Formula, Symmetry, System, Method, Remark, Result
BaSr4N2O2, C2/m, -, r2SCAN+D3(BJ), doubtful, one-third of the trace of the high-frequency dielectric tensor 5.437; isotropically averaged refractive index n(λ → ∞) 2.332
CsAsO₃, "Pmmn, #59", -, DFT (r2SCAN), -, one-third of the trace of the high-frequency dielectric tensor 2.772; isotropically averaged refractive index n(λ → ∞) 1.665
BaSrS2O8, P-3m1, -, DFT (r2SCAN), -, one-third of the trace of the high-frequency dielectric tensor 2.358; isotropically averaged refractive index n(λ → ∞) 1.536; optical anisotropy Δn (ne − no) -0.010
BiRb₂OF₅, "I4mm, #107", -, DFT (r2SCAN), -, one-third of the trace of the high-frequency dielectric tensor 2.182; isotropically averaged refractive index n(λ → ∞) 1.477
AuRb₄I₂Cl, "P2/m, #10", -, DFT (PBEsol), -, one-third of the trace of the high-frequency dielectric tensor 2.996; isotropically averaged refractive index n(λ → ∞) 1.731
CsI₂, "C2/m, #12", -, GAM, -, one-third of the trace of the high-frequency dielectric tensor 4.300; isotropically averaged refractive index n(λ → ∞) 2.074
ScGeNO₂, "Imma, #74", -, DFT (PBEsol), doubtful, one-third of the trace of the high-frequency dielectric tensor 6.920; isotropically averaged refractive index n(λ → ∞) 2.631
PbCO₂Cl, "C2/m, #12", -1% biaxial strain in the (010) plane, SOGGA, -, one-third of the trace of the high-frequency dielectric tensor 4.725; isotropically averaged refractive index n(λ → ∞) 2.174
ordered TiPtGe₀.₅Si₀.₅, "R3m, #160", -, DFT (PBEsol), doubtful, one-third of the trace of the high-frequency dielectric tensor 18.56; isotropically averaged refractive index n(λ → ∞) 4.308
BiCaO₂I, "Cmcm, #63", -, DFT (PBEsol), -, one-third of the trace of the high-frequency dielectric tensor 5.392; isotropically averaged refractive index n(λ → ∞) 2.322
Na3LiSn2O6, P1, -, DFT (r2SCAN), -, one-third of the trace of the high-frequency dielectric tensor 2.945; isotropically averaged refractive index n(λ → ∞) 1.716
HfBaAs₂O₈, "C2/m, #12", -, r2SCAN+D3(BJ), -, one-third of the trace of the high-frequency dielectric tensor 3.041; isotropically averaged refractive index n(λ → ∞) 1.744
PbKCsF₆, "P3m1, #156", -3% biaxial strain in the (0001) plane, DFT (r2SCAN), -, one-third of the trace of the high-frequency dielectric tensor 2.308; isotropically averaged refractive index n(λ → ∞) 1.519; optical anisotropy Δn (ne − no) -0.018
TaBiO₄, "C2/c, #15", -, DFT (PBEsol), -, one-third of the trace of the high-frequency dielectric tensor 6.372; isotropically averaged refractive index n(λ → ∞) 2.524
Al₂MgBa₂O₆, "R-3m, #166", -, DFT (r2SCAN), -, one-third of the trace of the high-frequency dielectric tensor 3.494; isotropically averaged refractive index n(λ → ∞) 1.869; optical anisotropy Δn (ne − no) 0.018
ordered In₀.₅Al₀.₂₅Ga₀.₂₅S₀.₅Te₀.₅, "Pm, #6", -, DFT (PBEsol), -, one-third of the trace of the high-frequency dielectric tensor 14.49; isotropically averaged refractive index n(λ → ∞) 3.806
ZrBi₂CaO₆, "R3, #146", at 3 GPa, DFT-LDA, -, one-third of the trace of the high-frequency dielectric tensor 5.708; isotropically averaged refractive index n(λ → ∞) 2.389; optical anisotropy Δn (ne − no) -0.088
brownmillerite In₂Sr₂O₅, "Ima2, #46", +1% uniaxial strain along [001], DFT (PBEsol), doubtful, one-third of the trace of the high-frequency dielectric tensor 4.325; isotropically averaged refractive index n(λ → ∞) 2.080
LuScTi2O7, C2, -, DFT (PBEsol), -, one-third of the trace of the high-frequency dielectric tensor 4.509; isotropically averaged refractive index n(λ → ∞) 2.123
enargite-type Cu₃PS₄, -, "+1.6% biaxial strain in the (001) plane, other dimensions held", r2SCAN+D4, doubtful, one-third of the trace of the high-frequency dielectric tensor 8.623; isotropically averaged refractive index n(λ → ∞) 2.936
Nb₃ZrO₆, "R-3, #148", -, DFT (PBEsol), doubtful, one-third of the trace of the high-frequency dielectric tensor 7.367; isotropically averaged refractive index n(λ → ∞) 2.714
SnScRbBr₆, "P312, #149", -, DFT (r2SCAN), -, one-third of the trace of the high-frequency dielectric tensor 3.425; isotropically averaged refractive index n(λ → ∞) 1.851
AgSrSCl, "P4/nmm, #129", -, DFT-LDA, doubtful, one-third of the trace of the high-frequency dielectric tensor 6.054; isotropically averaged refractive index n(λ → ∞) 2.461
Al₂Sr₂Si₂PN₅, "P1, #1", -, DFT (PBEsol), -, one-third of the trace of the high-frequency dielectric tensor 5.910; isotropically averaged refractive index n(λ → ∞) 2.431
Cd₃BeS₂Se₂, "R3m, #160", -, DFT (PBEsol), doubtful, one-third of the trace of the high-frequency dielectric tensor 6.770; isotropically averaged refractive index n(λ → ∞) 2.602
InTlK₂Cl₈, "I-4, #82", at 2 GPa, r2SCAN+D3(BJ)-ATM, -, one-third of the trace of the high-frequency dielectric tensor 2.954; isotropically averaged refractive index n(λ → ∞) 1.719; optical anisotropy Δn (ne − no) -0.012
ScAsS₃Se, "P1, #1", -, DFT (r2SCAN), doubtful, one-third of the trace of the high-frequency dielectric tensor 6.707; isotropically averaged refractive index n(λ → ∞) 2.590
B6As3PSb2, P1, -, DFT (PBEsol), doubtful, one-third of the trace of the high-frequency dielectric tensor 10.57; isotropically averaged refractive index n(λ → ∞) 3.251
MoNa₃O₃F₃, "R3, #146", -1.5% biaxial strain in the (0001) plane, r2SCAN+D3(BJ)-ATM, -, one-third of the trace of the high-frequency dielectric tensor 2.466; isotropically averaged refractive index n(λ → ∞) 1.570; optical anisotropy Δn (ne − no) -0.092
InSbO₃, "Pna2₁, #33", -, DFT (PBEsol), -, one-third of the trace of the high-frequency dielectric tensor 4.304; isotropically averaged refractive index n(λ → ∞) 2.075
MgRbSb, "P4/nmm, #129", at 1 GPa, DFT (PBEsol), doubtful, one-third of the trace of the high-frequency dielectric tensor 7.657; isotropically averaged refractive index n(λ → ∞) 2.767
SnLiBr₃, "P2₁/m, #11", -, GAM, doubtful, one-third of the trace of the high-frequency dielectric tensor 4.011; isotropically averaged refractive index n(λ → ∞) 2.003